- (100)-oriented Hf3CSb surface (Cmcm), film thickness 5.2 Å: rev-vdW-DF2 (remark: doubtful: it includes the strain energy of another functional's geometry) surface energy γ 2.27 J/m²
- Y3Sc2AlN6 (C2/m), (010) surface, 14.7 Å film: PET-OMat-S (machine-learned potential) surface energy γ 2.07 J/m²
- Mg3Y4Ru2 (P2/m), (110) surface, 3.4 Å film: AM05 (remark: doubtful: it includes the strain energy of another functional's geometry) surface energy γ 1.28 J/m²
- RhPt3 (I4/mmm), (100) surface, 5.8 Å film: DFT-PBEsol surface energy γ 2.38 J/m²